When H diffusion along the coincidence interface of Ir(111) with two sheets of graphene (matched at 13:16 surface cells, rotated by 13.9°, graphene strained by -0.5% and -0.5%) is calculated with rev-vdW-DF2 (remark: the same calculation in r2SCAN missed its lab check; an idealized interface), the substitutional hydrogen energy relative to the most stable hydrogen state there is 1.37 eV and the interstitial H energy relative to the most stable H site there is 0.00 eV.
We ran DD-PBE0 on HSE06 geometries on a hydrogen–beryllium defect pair (H_i–Be_Al) in wurtzite AlN (charge -1, spin 1/2, about Cs symmetry) (remark: this charge is never the stable one) and found that its integrated spin density summed over all Al sites is 0.09 electrons, its integrated spin density summed over all Be sites is 0.00 electrons, its integrated spin density summed over all H sites is 0.53 electrons and its integrated spin density summed over all N sites is 0.39 electrons.
We ran r²SCAN on GaSb (space group F-43m) (in tension along [100], other stresses relaxed) and found that its lateral strain in the [010] direction at 1% elongation is -0.3 %, its lateral strain in the [010] direction at 2.5% elongation is -0.7 %, its lateral strain in the [010] direction at 5% elongation is -1.3 %, its lateral strain in the [010] direction at 7.5% elongation is -1.9 %, its lateral strain in the [010] direction at 10% elongation is -2.4 % and its lateral strain in the [010] direction at 12.5% elongation is -2.8 %.
We ran ωB97M-V//ωB97X-D3(BJ) on the gas-phase dissociation NiF(iPr-amd)⁻ → NiF + iPr-amd⁻ (iPr-amd: N,N'-diisopropylacetamidinato) (remark: not checked against measurements) and found that its ΔE_diss(0 K) is 3.09 eV.
When the reaction WBr5(g) + 5/2 H2O(g) → W(s) + 5/4 O2(g) + 5 HBr(g), per W atom deposited is calculated with rev-vdW-DF2 (remark: this method missed its lab check, putting depositions too far uphill), the electronic contribution to the reaction energy is 6.98 eV, the ΔrG at 200 °C, pi = 1 bar for every gas is 4.77 eV, the ΔrG at 300 °C, pi = 1 bar for every gas is 4.42 eV and the ΔrG at 400 °C, pi = 1 bar for every gas is 4.08 eV.
We ran BEEF-vdW on rev-vdW-DF2 geometries on an ordered monolayer of the carboxylic acid C12H24O3 (R-COOH → RCOO* + ½ H2, R = 11-hydroxyundecyl) on unmodified NiAl (110) surface (remark: this kind of calculation missed its lab check) and found that its grafting density that minimizes the energy per molecule (candidates 3.46 and 4.33) is 4.33 molecules/nm².
We ran B3LYP-D4/C-PCM on Si–Ge bond cleavage in Si(GeH3)(SiH3)(OH)-GeH3 (a cluster model of SiGe) by HF in aqueous solution (3 further explicit waters, etchant at 1 mol/L, associative path) (remark: this method missed its lab check; ωB97M-V's barriers for Ge and SiGe are far above those from measured etch rates) and found that its Gibbs energy change at 25 °C on going from the structure at the foot of the ωB97M-V barrier to the one at its top is 85.9 kJ mol⁻¹.
We ran HSE06//r²SCAN+rVV10 on the removal of one surface atom as CH2(g) on hydrogen-terminated diamond(100) (2×1), a single H on every dimer atom, after 2.0 HCl per nm² have adsorbed (1.01 nm² cell) (remark: not checked against measurements; a rebuilt layer, which a real surface needn't reach; an upper bound) and found that its ΔE_rem (minimum over sites found, any ligands supplied by the surface) is 6.16 eV.
We ran r²SCAN on Mg on Ti's site in TiSi2 (space group Cmcm) (rich limits set by the pure elements or spontaneous vacancies, ignoring other compounds) (remark: not checked against measurements) and found that its Mg impurity formation energy in the Ti-rich limit, referenced to bulk Mg is 2.76 eV and its Mg impurity formation energy in the Si-rich limit, referenced to bulk Mg is 1.35 eV.
When an arsenic vacancy (VAs) in zinc-blende AlAs (net spin 0 μB at charge +1 and 1 μB at charge 0) is calculated with HSE (remark: one charge is never the lowest (negative U); the carrier changes its orbital on the way; from an extrapolated curve; such barriers missed their lab check, and real ones can be far lower), the classical e⁻ capture barrier (CCD curve crossing, q_initial = +1) is 0.02 eV and the classical hole-capture energy barrier from the crossing of the configuration-coordinate curves, initial charge 0 is 0.30 eV.
When chromium at the coincidence-lattice interface between Mo(110) and bcc Ta(110) (one solute atom per 0.63 nm², matched at 9:8 surface cells, rotated by 19.5°, Ta strained by 1.1% and 1.1%) is calculated with r²SCAN (remark: this method missed its lab check; an idealized interface, with no sites tried inside the Ta; an atom of the conductor has entered the other material), the Rice-Wang change in cleavage work per impurity atom (negative when embrittling), impurity left on the Mo side of the cleaved interface is -0.70 eV and the ΔW_sep (solute on the Mo fracture surface) is -0.18 J m⁻².
We ran TASK on an N vacancy in the near-interface region of Si3N4 on polar-face Al0.25Ga0.75N (1.4 Å into the Al0.25Ga0.75N from interface 1, the metal face, (0001), of Al0.25Ga0.75N against Si3N4, at a site bonded to 4 Ga) (remark: one site in one model; the same calculation in HSE06 missed its lab check) and found that its energy of the +3/+1 transition level relative to the valence-band edge of Al0.25Ga0.75N is 0.11 eV, its energy of the +1/0 transition level relative to the valence-band edge of Al0.25Ga0.75N is 2.85 eV and its energy of the 0/-1 transition level relative to the valence-band edge of Al0.25Ga0.75N is 3.09 eV.
When *AlH(CH3)2 + *NiCl2 → *AlH(CH3)2Cl + *NiCl on Al-terminated Ni2Al3(10-11) is calculated with rev-vdW-DF2 (remark: this method missed its lab check), the activation energy relative to the separately adsorbed reactants is 0.33 eV.
When an In atom (neighbours O at 2.09, 2.10, 2.14, 2.16 and 2.18 Å; nearest metal Zn at 2.96 Å; 2.33 Å from the defect) at an O vacancy (charge +2; the missing O was bonded to 3 In; nearest metals In at 2.3 Å, In at 2.4 Å, In at 2.5 Å, Zn at 3.2 Å and In at 3.4 Å) in a-InGaZnO (In:Ga:Zn = 2:1:2) is calculated with HSE06 on r²SCAN geometries (remark: such values missed their lab check, which had only other elements; a learned potential made the glass; includes a lasting rearrangement of the glass; the sign means little, as η is near 1), the indium-115 quadrupolar coupling C_Q is 280 MHz and the η (EFG) is 0.92.
We ran r²SCAN on a fluorine–tin defect pair (F_i–Sn_Ge) in α-Ge (at the measured lattice, charge +1, atom: Sn with 1 F at 2.08 Å and 3 Ge at 2.55 to 2.57 Å, part of the defect) and found that its ground-state partial charge on tin from Bader analysis is 0.67 e.
When one impact of a neutral 25 eV Ar atom on β-phase Si3N4(0001) bearing NH2 and NH at 6.0 and 6.0 per nm², after addition of HCl at 2.7 per nm² (incident along the normal, aimed at a point 0.1 Å from the highest Si atom, on a line that passes 1.66 Å from H 4.3 Å above the top and 1.73 Å from N 3.3 Å above the top, slab at 0 K, depths below the host's highest atom, negative above it) is calculated with r²SCAN molecular dynamics (remark: one trajectory, not a mean), the distance from the projectile to the nearest atom at 37.7 fs is 2.26 Å, the distance from the projectile to the nearest atom at 44.3 fs is 1.85 Å, the distance from the projectile to the nearest atom at 54.4 fs is 1.78 Å, the distance from the projectile to the nearest atom at 71.3 fs is 2.33 Å, the distance from the projectile to the nearest atom at 137.3 fs is 2.48 Å and the distance from the projectile to the nearest atom at 242 fs is 2.35 Å.
We ran RPBE//r²SCAN+rVV10 on the reaction OH* + aniline → NHPh* + H2O (surface group's replacement) on OH-functionalized amorphous InGaZnO4 (6.9 groups/nm²) (1.16 nm² cell) (remark: not checked against measurements; a higher saddle may lie on the way; one patch of a glass that a learned potential made; the barrier may be largely the molecule's release from another site) and found that its activation barrier (largest energy increase from a minimum to a saddle) is 0.67 eV, its ΔETS (vs. separated reactants) is 0.98 eV and its reverse barrier, largest rise from a minimum to a saddle is 0.09 eV.
We ran RPBE on rescaled r²SCAN geometries on Ar at a vacancy trap site in Pt (space group Fm-3m) (remark: not checked against measurements; run without spin, though r2SCAN would give the crystal moments; the small cell strains the interstitial, raising its energy) and found that its log10 of the vacancy-to-host-atom ratio at which half of the argon is trapped at 100 °C is -64.5, its log10 of the vacancy-to-host-atom ratio at which half of the argon is trapped at 400 °C is -35.3 and its log10 of the vacancy-to-host-atom ratio at which half of the argon is trapped at 800 °C is -21.8.
When the reaction [Ag(H2O)5]⁺ + Br⁻ ⇌ [AgBr(H2O)2] + 3 H2O in aqueous solution is calculated with DLPNO-CCSD(T)/CBS//B3LYP-D4 plus ωB97M-V/SMD solvation with no outer waters (remark: the same calculation in ωB97M-V/SMD missed its lab check; the method's mean absolute error on like measurements is 9.5 log units; a structure keeps a stray imaginary mode), the log₁₀ K_bind (25 °C) is 15.9.
We ran ωB97M-V/SMD//B3LYP-D4 on aq. ClO⁻ oxidation of SiH2(OH)-SiH3 (Si-Si bond, Si cluster model) (3 further explicit waters, etchant at 1 mol/L, one-step oxidation) (remark: this method missed its lab check; the change with temperature is unreliable; only the oxidant's O transfer was searched, and its Cl transfer may be much faster) and found that its largest free energy barrier at 80 °C measured from the reactants or any preceding minimum is 47.3 kJ mol⁻¹ and its lg(k/s⁻¹) per bond from Eyring theory at 80 °C and c(etchant) = 1 mol/L is 5.9.
When a surface Co atom (bonded to H and 9 Co, and to P of the adsorbate; 0.1 Å above the adsorbate-free surface's top heavy atom) beside intact adsorbed PH3 on bare Co(0001) surface (coverage 1.19 per nm²) is calculated with PBEsol ΔSCF on r²SCAN+rVV10 geometries (remark: its lab check passed, but had no case like this; its calibration, in a metal, may not carry over; at best metastable, as a reacted form is lower; about the mean of a spin-split line), the binding energy of the Co 2p3/2 photoemission line (zero at the Fermi level, calibrated using one measured line) is 778.35 eV.
We ran r²SCAN on interstitial tantalum (Ta_i) in wurtzite GaN (net spin 0 μB at charge +3 and 1 μB at charge +2) (remark: the same atoms are lower as another defect; such values missed their lab check) and found that its energy released on relaxing charge state +3 from the equilibrium geometry of charge state +2 to its own is 0.61 eV, its Huang-Rhys parameter for charge state +3, from the relaxed geometry of charge state +2 is 24, its effective phonon energy at charge +3, +3/+2 configuration coordinate is 21 meV, its effective phonon energy at charge +2, +3/+2 configuration coordinate is 16 meV and its 0 K emission peak width (FWHM) for capture of a VBM hole by the +2 charge state is 0.33 eV.
We ran r²SCAN+rVV10 on GeH4 on the bare (10-10) surface of wurtzite ZnO (coverage 0.75 per nm², reacted: split into GeH3 (on O) and H (on Zn), 1 Ge-H bond opened) (remark: not checked against measurements; other products may be lower) and found that its reaction energy for chemisorption from the gas, with reaction at the surface (negative = exothermic) is -0.98 eV.
We ran RPBE//r²SCAN+rVV10 on the reaction Ga* + F* + H(Me2amd)(g) → Ga(Me2amd)* + HF(g) (Me2amd = N,N'-dimethylacetamidinate) at a top Ga atom (originally bonded to 6 F) on GaF3(01-12) (6-fold coordinated site) (2.01 nm² cell) (remark: not checked against measurements) and found that its reaction energy of the ligand uptake step is -0.28 eV.